DFT results

## V6Mo13N20 [P-31m]
r2SCAN meta-GGA results
density ρ: 7.89 g/cm3
decomposition energy ΔE_d (compound minus competing phases): 106 meV atom⁻¹
energy of cohesion: 5.75 eV per atom
electronic density of states at the Fermi level N(E_F): 0.30 per eV per atom